Computed values

According to HSE, trigonal Ga2Mn2Si(0001) (No. 164) (10.0 Å film) (remark: doubtful: it includes the strain energy of another functional's geometry) has an E_surf of 1.11 J/m^2.
According to HSE, tetragonal Al4Cu3Co(1 1 0) (No. 123) (8.2 Å film) (remark: doubtful: it includes the strain energy of another functional's geometry) has an E_surf of 1.19 J/m^2.
At the r²SCAN level, hexagonal Zr4GeC2S(11-20) (No. 187) (8.4 Å film) shows an E_surf of 2.13 J/m^2.
According to optB86b-vdW, tetragonal Au2IrMg3(1 1 0) (No. 123) (8.8 Å film) (remark: doubtful: it includes the strain energy of another functional's geometry) has an E_surf of 1.41 J/m^2.
According to WC, orthorhombic InAg2Au3(1 0 0) (No. 59) (7.2 Å film) (remark: doubtful: it includes the strain energy of another functional's geometry) has an E_surf of 1.08 J/m^2.
According to HSE, tetragonal NiMoSrP2(1 0 0) (No. 119) (7.8 Å film) (remark: doubtful: it includes the strain energy of another functional's geometry) has an E_surf of 1.39 J/m^2.
According to GGA-PBEsol, monoclinic V2In2O7(1 1 0) (No. 12) (5.1 Å film) has an E_surf of 0.77 J/m^2.
At the r²SCAN+SOC level, orthorhombic Sr3As2(1 0 0) (No. 71) (6.8 Å film) (remark: doubtful: it includes the strain energy of another functional's geometry) shows an E_surf of 0.81 J/m^2.
According to GGA-PBEsol, the (11-20) surface of SrPtAl2 (R-3m) (6.5 Å film) has an E_surf of 1.24 J/m^2.
At the HSE level, tetragonal Cu8Fe(1 0 0) (No. 139) (7.6 Å film) (remark: not the ground state; doubtful: it includes the strain energy of another functional's geometry) shows an E_surf of 1.51 J/m^2.
According to PBEsol+D3(BJ), the (110) surface of InGaAlP3 (Cmc21) (7.7 Å film) (remark: doubtful: it includes the strain energy of another functional's geometry) has an E_surf of 1.04 J/m^2.
At the PET-OMat-S (machine-learned potential) level, tetragonal Al2Co3W(1 0 1) (No. 123) (10.5 Å film) shows an E_surf of 2.68 J/m^2.
At the rMS-RPBEl level, trigonal CuScSe2(11-20) (No. 156) (15.5 Å film) (remark: doubtful: it includes the strain energy of another functional's geometry) shows an E_surf of 0.41 J/m^2.
At the GGA-PBEsol level, monoclinic Ti2Ga2O7(0 1 0) (No. 14) (9.8 Å film) shows an E_surf of 0.95 J/m^2.
According to r²SCAN, alpha′-InAg3(1 1 1) (No. 221) (7.2 Å film) has an E_surf of 0.73 J/m^2.
According to HSE, orthorhombic InLa2Ge(0 1 0) (No. 38) (4.6 Å film) (remark: doubtful: it includes the strain energy of another functional's geometry) has an E_surf of 1.03 J/m^2.
According to HSE, tetragonal PdIr4Nb5(1 1 0) (No. 123) (8.0 Å film) (remark: doubtful: it includes the strain energy of another functional's geometry) has an E_surf of 2.79 J/m^2.
According to r²SCAN, trigonal SnPb5S4Se2(10-10) (No. 164) (7.3 Å film) has an E_surf of 0.32 J/m^2.
According to EAM (force field), monoclinic Cu9Ag(1 0 0) (No. 12) (16.2 Å film) has an E_surf of 1.50 J/m^2.
According to HSE, trigonal PbScIO6(11-20) (No. 149) (5.4 Å film) (remark: doubtful: it includes the strain energy of another functional's geometry) has an E_surf of 1.00 J/m^2.
According to optB88-vdW, tetragonal GaPdRuHf(1 0 0) (No. 119) (6.3 Å film) (remark: doubtful: it includes the strain energy of another functional's geometry) has an E_surf of 2.01 J/m^2.
According to GGA-PBEsol, tetragonal CuAu3Hf2(1 1 0) (No. 99) (7.4 Å film) has an E_surf of 1.41 J/m^2.
At the HSE level, tetragonal Pd4BaGe4(0 0 1) (No. 87) (4.8 Å film) (remark: doubtful: it includes the strain energy of another functional's geometry) shows an E_surf of 0.68 J/m^2.
According to r²SCAN, tetragonal Ru3NbTa2(1 1 0) (No. 123) (6.4 Å film) has an E_surf of 2.46 J/m^2.
According to PET-MAD-S 1.6 (machine-learned potential), cubic Cu3Pt(3 1 1) (No. 221) (4.4 Å film) has an E_surf of 1.99 J/m^2.
At the PET-MAD-S 1.6 (machine-learned potential) level, orthorhombic WHfSi(1 0 0) (No. 62) (13.8 Å film) shows an E_surf of 3.40 J/m^2.
According to HSE, hexagonal Cu3Sc3SiGe2(10-10) (No. 189) (5.6 Å film) (remark: doubtful: it includes the strain energy of another functional's geometry) has an E_surf of 1.81 J/m^2.
According to GGA-PBEsol, the (110) surface of Si2C (I41/amd) (8.0 Å film) (remark: doubtful: the reference from which the result counts may be unsound) has an E_surf of 1.93 J/m^2.
According to SevenNet-0 (machine-learned potential), rhombohedral ZnTaTiC(11-20) (No. 160) (9.2 Å film) has an E_surf of 2.10 J/m^2.
According to HSE, trigonal Bi2BaO6(11-20) (No. 162) (8.4 Å film) has an E_surf of 0.89 J/m^2.
At the r²SCAN+D3(BJ)-ATM+SOC level, tetragonal TaTi4N4(1 0 0) (No. 87) (10.0 Å film) (remark: doubtful: it includes the strain energy of another functional's geometry) shows an E_surf of 2.74 J/m^2.
According to DFT-LDA, tetragonal PdCoV2(1 1 0) (No. 123) (7.4 Å film) (remark: doubtful: it includes the strain energy of another functional's geometry) has an E_surf of 2.72 J/m^2.